Computed values

[DD-r²SCANH] MgZn5Te6 (space group P3m1, trigonal): theoretical smallest direct gap = 2.595 eV